At the DD-PBE0 on HSE06 geometries level, a Ta-for-Al substitution (Ta_Al) in α-aluminium oxide (charge -3, spin 1/2, about C1 symmetry, nucleus: Al with 6 O at 1.86 to 2.07 Å, 3.59 Å from the atom with the most spin) (remark: this charge is never the stable one; the isotropic part lacks core polarization) shows an isotropic ²⁷Al hyperfine coupling a of 12.1 MHz and an axial ²⁷Al hyperfine coupling b (A∥ = a + 2b) of 0.87 MHz.
According to r2SCAN on HSE06 geometries, an Ir-for-Al substitution (Ir_Al) in aluminium nitride (charge -1, spin 3/2, about C3v symmetry, nucleus: Al with 4 N at 1.89 Å, 5.12 Å from the atom with the most spin) (remark: the isotropic part lacks core polarization) has an isotropic ²⁷Al hyperfine coupling a of 3.34 MHz and an axial ²⁷Al hyperfine coupling b (A∥ = a + 2b) of 0.38 MHz.